Crystal & Space group & System & Theory & Remark & Result \\
\hline
RhAl & #221 & Sb atom occupying an Al lattice site (Sb$_{Al}$) & optB86b-vdW on r2SCAN geometries & not checked against measurements & solution energy (against bulk Sb and bulk Al) 3.26 eV \\
ZrN & #225 & Os atom occupying a Zr lattice site (Os$_{Zr}$) & DFT-r2SCAN & not checked against measurements & solution energy (against bulk Os and bulk Zr) 6.04 eV \\
Si$_{30}$B$_8$O$_{72}$ model of borosilicate glass with four B for every 15 Si & - & one He atom, most stable location in one simulation box, center-to-nearest-atom distance in undisturbed glass: 3.28 Å, shortest contact: He···O 3.28 Å & r2SCAN+rVV10 & not checked against measurements; the glass is a bond-switching model & solution energy (from the free gas, negative if bound) -0.04 eV; zero-point correction to the solution energy 0.01 eV \\
MoSi$_2$ & #139 & V_Si–S complex, S coordinated by 5 Mo and 9 Si, vacancy formation energy included, S from H$_2$S releasing H$_2$, removed Si referenced to elemental Si & r2SCAN+rVV10 on rescaled r2SCAN geometries & not checked against measurements; vacancy energies converge slowly with the cell's size in this crystal & solution energy (without zero-point energy) 1.65 eV; solution energy (with zero-point energy from r2SCAN) 1.57 eV \\